When orthorhombic NbSn2 (Fddd, #70) is calculated with PBEsol, the bulk modulus is 109 GPa. When NaLuTe2 (R-3m) is calculated with MACE-MPA-0 (machine-learned potential), the bulk modulus is 29 GPa. We ran PBEsol on wurtzite HgTe and found that its bulk modulus is 42 GPa. When HgTe (zincblende, F-43m) is measured, the bulk modulus is 43 GPa. We ran PBEsol on tetragonal VCuIn2 (P4/mmm, #123) and found that its bulk modulus is 119 GPa. We ran r²SCAN on tetragonal LuAuAg (I4mm, #107) and found that its bulk modulus is 106 GPa. When monoclinic Cr8Co6PdPt (P2/m, #10) is calculated with r²SCAN, the bulk modulus is 212 GPa. We ran r²SCAN on CsCl-type NiTi (at 16 GPa) and found that its bulk modulus is 237 GPa. Experiment gives NiTi (B2, Pm-3m) at ambient pressure a bulk modulus of 140 GPa. We ran PET-OMAD-S (machine-learned potential) on triclinic Au2Ag4Sn3 (P-1, #2) and found that its bulk modulus is 82 GPa. When monoclinic WZrSiGe3 (C2, #5) is calculated with PET-OMat-S (machine-learned potential), the bulk modulus is 137 GPa. When orthorhombic InAl2GaP3Sb (Imm2, #44) is calculated with PET-OMat-S (machine-learned potential), the bulk modulus is 62 GPa. When rhombohedral TlBiSTe (R3m, #160) (on the lattice of KBiSTe) is calculated with PBEsol, the bulk modulus is 26 GPa. We ran PET-OMat-S (machine-learned potential) on Cr2Mn3Al (P4/mmm) and found that its bulk modulus is 177 GPa.